compound & symmetry & system & experiment & method & remark & result \\
\hline
trigonal Cs$_{2}$AgCoCl$_{6}$ & P$\bar{3}$m1 & - & - & HSE06 hybrid DFT & - & mean atomic volume 30.7 Å³ per atom \\
orthorhombic Al$_{7}$BSb$_{8}$ & Imm2 & - & - & HSE06 hybrid DFT & - & heat of formation -0.06 eV atom⁻¹ \\
orthorhombic LaPtGe$_{2}$ & Cmcm & - & - & PET-OMat-S (machine-learned potential) & - & Debye temperature from elastic constants 246.1 K \\
rhombohedral ordered In$_{0.6}$Ga$_{0.4}$P$_{0.8}$Sb$_{0.2}$ & R3m & (11$\bar{2}$0) surface, thickness t = 6.2 Å & - & PBEsol+D3 & - & VBM depth below vacuum 5.09 eV \\
trigonal Pt$_{2}$Pd$_{7}$ & P$\bar{3}$1m & (11$\bar{2}$0) surface, thickness t = 4.8 Å & - & DFT (PBEsol) & - & density of states within about 0.2 eV of the Fermi energy 1.828 states/eV per atom \\
Ba3Ir4Ge4 & I-42m & Co substituting for Ir, 1 in 12 & - & DFT-LDA & doubtful: it includes the strain energy of another functional's geometry & substitution energy E$_{sub}$ 0.57 eV \\
Cu2ZnSnSe4 & I-42m & Li substituting for Sn, 1 in 4 & undoped Cu2ZnSnSe4 (I-4): band gap 1.04 eV & HSE06 hybrid DFT & doubtful: the moment doesn't fit the electron count, so bands are partly filled on this k-mesh & calculated largest E$_{g}$ near the Fermi energy 0.350 eV; calculated ε(lowest unoccupied) − ε(highest occupied) 0.000 eV; cell spin magnetic moment 1.25 μB; maximum atom-resolved spin moment 0.075 μB \\
orthorhombic In$_{2}$TeMoO$_{8}$ & Cmmm & - & - & SevenNet-l3i5 (machine-learned potential) & - & mean atomic volume 12.9 Å³ per atom \\
orthorhombic Cs$_{2}$KLi$_{3}$Se$_{3}$O$_{12}$ & Imm2 & - & - & HSE06 hybrid DFT & doubtful: the cell and its end members may not have kept one structure & ΔE$_{mix}$ vs. F$\bar{4}$3m CsLiSeO$_{4}$ and F$\bar{4}$3m KLiSeO$_{4}$ 0.278 meV atom⁻¹ \\
tetragonal Ca$_{5}$Zn$_{4}$Ga & P4/mmm & (110) surface, thickness t = 10.2 Å & - & N12 & - & work function φ 2.78 eV \\
tetragonal CaMgCu & P4/nmm & (100) surface, thickness t = 4.2 Å & - & SG4 & doubtful & density of states within about 0.2 eV of the Fermi energy 0.543 states/eV per atom \\
YNiIn2 & Cmcm & - & - & r2SCAN+rVV10 & - & density of states within about 0.4 eV of the Fermi energy 0.436 states/eV per atom \\
monoclinic Ir$_{3}$Cu$_{4}$Al$_{3}$ & P2/m & - & - & DFT (PBEsol) & - & heat of formation -0.24 eV atom⁻¹ \\
Ta4Mo3Ir & Pmmm & - & - & MGGAC & doubtful: the average over energy may be far from the value at the Fermi level itself, and can even change the other way & density of states within about 0.4 eV of the Fermi energy 0.526 states/eV per atom \\
ordered Hf$_{0.5}$Ti$_{0.5}$S$_{2}$ & - & Nb on the Hf site in a sheet, site fraction 1/6 & - & DFT (PBEsol) & doubtful & work function φ 5.57 eV \\
tetragonal Y$_{2}$IrPd$_{3}$Ga$_{4}$ & P$\bar{4}$m2 & neutral vacant Ga site (site 3 of 3), relative to the pure elements, supercell of 30 atoms & - & DFT (PBEsol) & - & formation energy 2.19 eV \\
trigonal YScSe$_{2}$ & P$\bar{3}$m1 & - & - & DFT-LDA & doubtful: it includes the strain energy of another functional's geometry & heat of formation -1.76 eV atom⁻¹ \\
triclinic NaFeSO$_{4}$F & P$\bar{1}$ & N on the O site (site 4 of 4), site fraction 1/16 & - & DFT (PBEsol) & doubtful & cell spin magnetic moment 0.254 μB; maximum atom-resolved spin moment 3.500 μB \\
triclinic ordered Ga$_{0.75}$Al$_{0.25}$P$_{0.875}$Sb$_{0.125}$ & P1 & Zn on the Al site (next to 2 P and 2 Sb), site fraction 1/4 & - & BLYP & - & calculated ε(lowest unoccupied) − ε(highest occupied) 0.000 eV \\
trigonal Pb$_{3}$TiSn$_{2}$O$_{9}$ & P3m1 & In on the Pb site (site 3 of 3), site fraction 1/6 & - & vdW-DF-cx & doubtful: it includes the strain energy of another functional's geometry & substitution energy E$_{sub}$ 1.24 eV \\
orthorhombic ordered Hf$_{0.6}$Ti$_{0.4}$C & Immm & (010) surface, thickness t = 9.0 Å & - & optB88-vdW & - & calculated energy band gap 0.00 eV \\
monoclinic CaLaCuTe$_{3}$ & P2$_{1}$/m & (010) surface, thickness t = 4.3 Å & - & r2SCAN meta-GGA & - & electron affinity (EA) 3.27 eV \\
monoclinic Ti$_{2}$NiAs & P2$_{1}$/m & (010) surface, thickness t = 3.6 Å & - & DFT (PBEsol) & - & γ$_{surf}$ 2.06 J/m^2 \\
Hf3S3Se2Te & P3m1 & Br substituting for Te, 1 in 4 & - & DFT-LDA & - & density of states within about 0.4 eV of the Fermi energy 0.250 states/eV per atom \\
rhombohedral Sc$_{4}$Ir$_{2}$Au & R$\bar{3}$m & Zn on the Au site, site fraction 1/4 & - & r2SCAN meta-GGA & - & a-axis lattice constant 4.589 Å; length of lattice vector c 22.09 Å; doped-site bond distance d$_{avg}$, averaged over the 14 nearest neighbours 2.994 Å; ΔV$_{atom}$/V$_{atom}$ -0.273 % \\
monoclinic K$_{3}$Sb$_{2}$ & C2/c & - & - & r2SCAN meta-GGA & - & a-axis lattice constant 9.259 Å; cell parameter along the b axis 9.535 Å; length of lattice vector c 9.261 Å; mass per unit volume 3.047 g cm⁻³; average nearest-neighbor distance ⟨d$_{NN}$⟩ 3.280 Å; lattice angle β of the conventional cell 105.8 ° \\
LaFeAl11 & P-1 & - & - & r2SCAN meta-GGA & - & density of states within about 0.4 eV of the Fermi energy 0.434 states/eV per atom \\
hexagonal Ti$_{2}$VS$_{3}$ & P6$_{3}$22 & - & - & r2SCAN meta-GGA & - & mean atomic volume 14.3 Å³ per atom \\
orthorhombic La$_{2}$TaN$_{3}$O & Immm & neutral vacant N site (next to 2 Ta), relative to the pure elements, supercell of 35 atoms & - & HSE06 hybrid DFT & doubtful: it includes the strain energy of another functional's geometry & formation energy 2.46 eV \\
cubic Cs$_{2}$AgGaCl$_{6}$ & Fm$\bar{3}$m & - & - & DFT (PBEsol) & - & mean atomic volume 26.1 Å³ per atom \\
trigonal CaMnF$_{6}$ & P312 & Bi on the Ca site, site fraction 1/6 & - & r2SCAN meta-GGA & doubtful: two programs disagree under PBEsol & substitution energy E$_{sub}$ 5.77 eV \\
triclinic Mg$_{5}$Zn$_{4}$Al$_{4}$ & P$\bar{1}$ & neutral Zn on the Mg site (4-fold site), relative to the pure elements, supercell of 26 atoms & - & PET-MAD-S 1.6 (machine-learned potential) & - & formation energy 0.07 eV \\